First-principles data

DFT-HSE06 gives the (100) CFLaN2 surface [#63] (7.7 Å thick layer) a VBM depth below vacuum of 5.88 eV.

DFT-r2SCAN predicts that the (001) surface of YAgSe2 [P-421m] (8.6 Å film) has a VBM depth below vacuum of 5.70 eV.

HISS gives the (100) ordered GaAs0.6Sb0.4 surface [#119] (4.1 Å thick layer) a VBM depth below vacuum of 5.45 eV.

r2SCAN+D4 predicts that a freestanding sheet of SeSi [#36] (2-layer slab) has a VBM depth below vacuum of 4.91 eV.

DFT-PBEsol gives the (010) GaO2Tl surface [#46] (8.0 Å thick layer) a VBM depth below vacuum of 4.69 eV.

r2SCAN+D3(BJ) predicts that a sheet of MgSn4ZnO6 (remark: doubtful) has a VBM depth below vacuum of 5.33 eV.

DFT-HSE06 gives the (010) surface of Nb3AsP2 [Fdd2] (7.1 Å film) a VBM depth below vacuum of 4.05 eV.

HISS+SOC gives the (001) surface of LaAs2 [P21/c] (20.3 Å film) a VBM depth below vacuum of 3.93 eV.

AM05 predicts that the (11-20) BrCuINa surface [#156] (6.5 Å thick layer) has a VBM depth below vacuum of 5.19 eV.

HISS gives the (001) pyrite-type FeTe2 surface [#205] (9.3 Å thick layer) (remark: doubtful: this k-mesh is coarse for a metal) a VBM depth below vacuum of 5.98 eV.

HISS gives the (100) As4BeMgSn2 surface [#82] (5.8 Å thick layer) a VBM depth below vacuum of 5.22 eV.

DFT-r2SCAN predicts that a film with its surfaces parallel to the (001) planes of BrSbSr2 (parent-cubic {100} orientation, thickness of about 10 Å, with replacement of the outermost antimony by phosphorus) has a VBM depth below vacuum of 3.54 eV.

r2SCAN+D3(BJ) predicts that the (010) surface of Ga3AlBAs5 [Cm] (3.9 Å film) has a VBM depth below vacuum of 5.55 eV.

HSE12 gives the (11-20) surface of AlP3 [R-3m] (10.6 Å film) a VBM depth below vacuum of 5.59 eV.

DFT-r2SCAN gives the (11-20) ordered In0.2Ga0.2Al0.6P surface [#160] (5.9 Å thick layer) a VBM depth below vacuum of 5.73 eV.

DFT-r2SCAN predicts that the (11-20) AgLaSeTe surface [#166] (4.7 Å thick layer) has a VBM depth below vacuum of 5.11 eV.

HISS predicts that a neutral Pb-on-Ge antisite defect in a sheet of Br6Ge2Pb (27 atoms/cell) has a VBM depth below vacuum of 7.46 eV.

DFT (LDA) gives the (10-10) hexagonal Na3P surface [#194] (4.3 Å thick layer) a VBM depth below vacuum of 2.45 eV.

DFT-HSE06 predicts that the (010) surface of Ba3WO6 [C2/m] (12.1 Å film) has a VBM depth below vacuum of 5.53 eV.

AM05 gives the (010) SeSr3Te2 surface [#71] (13.0 Å thick layer) a VBM depth below vacuum of 4.23 eV.

DFT-r2SCAN gives the (100) CsCuNa2S2 surface [#139] (9.9 Å thick layer) a VBM depth below vacuum of 3.63 eV.

SOGGA gives the (11-20) ordered Cd0.2Zn0.8Se0.8Te0.2 surface [#160] (4.1 Å thick layer) a VBM depth below vacuum of 5.71 eV.

N12-SX predicts that the (100) surface of LaZnPO [P4/nmm] (10.0 Å film) has a VBM depth below vacuum of 4.06 eV.

vdW-DF-cx gives a freestanding sheet of S6TiZr2 [#12] (1 ML) a VBM depth below vacuum of 6.23 eV.